Calculations on (OH)_Se defect in isolated 1L 1T-ZrSe2 with dielectric-dependent range-separated hybrid r2SCAN (remark: a shallow level, mostly set by the cell's size; depends on the cell's size; one charge is never the lowest in HSE06 (negative U); such values missed their lab check) yield a transition level above valence band (+1/0) of 1.32 eV, a transition level below conduction band (+1/0) of 0.50 eV and a transition level relative to the vacuum level (+1/0) of -5.18 eV. With HSE06 hybrid DFT, we obtain for Al_Hf defect in a free-standing 1T-HfS2 monolayer (remark: the defect holds the carrier little better than the perfect sheet does; such values missed their lab check) a transition level above valence band (+2/+1) of -0.36 eV, a transition level below conduction band (+2/+1) of 2.55 eV and a transition level relative to the vacuum level (+2/+1) of -7.42 eV. With HSEsol, we obtain for V_{Zn} in wurtzite zinc monoxide (P6_3mc) (in its lowest form at each charge) (remark: not checked against measurements) a transition level above valence band (0/-1) of 0.67 eV, a pressure coefficient of the transition level's height above the valence band (0/-1) of -8 meV/GPa and a pressure coefficient of the transition level's depth below the conduction band (0/-1) of 23 meV/GPa. Calculations on Fe_{Si} in zinc-blende GeSi with DD-RSH-CAM (remark: less sure for a partly filled d or f shell; this method missed its lab check) yield a transition level above valence band (0/-1) of 0.49 eV and a transition level below conduction band (0/-1) of 0.52 eV. With DD-r2SCAN, we obtain for the Li_{Al}–H_{i} pair in w-aluminium nitride (in its lowest form at each charge) (remark: not checked against measurements) a transition level above valence band (0/-1) of 1.61 eV, a pressure coefficient of the transition level's height above the valence band (0/-1) of -4 meV/GPa and a pressure coefficient of the transition level's depth below the conduction band (0/-1) of 47 meV/GPa. With DD-r2SCAN, we obtain for the F_{O}–F_{O} pair in alpha-quartz silicon(IV) oxide (in its lowest form at each charge) (remark: the pair may not be bound; its two charges lie on unlike sites or axes; not checked against measurements) a transition level above valence band (0/-2) of 9.04 eV, a pressure coefficient of the transition level's height above the valence band (0/-2) of -42 meV/GPa and a pressure coefficient of the transition level's depth below the conduction band (0/-2) of 171 meV/GPa. Calculations on the N_{O}–Sn_{Ga} pair in InGaZnO4 (indium gallium zinc oxide) (P2/m) (with its cations ordered, in its lowest form at each charge) with HSE06 hybrid DFT (remark: its two charges lie on unlike sites or axes; not checked against measurements) yield a transition level above valence band (+1/0) of 1.34 eV, a pressure coefficient of the transition level's height above the valence band (+1/0) of -15 meV/GPa and a pressure coefficient of the transition level's depth below the conduction band (+1/0) of 38 meV/GPa. Calculations on F_Se defect in a free-standing 1T-HfSe2 monolayer with HSE06 hybrid DFT (remark: a shallow level, mostly set by the cell's size; depends on the cell's size; such values missed their lab check) yield a transition level above valence band (+1/0) of 1.16 eV, a transition level below conduction band (+1/0) of 0.20 eV and a transition level relative to the vacuum level (+1/0) of -4.98 eV.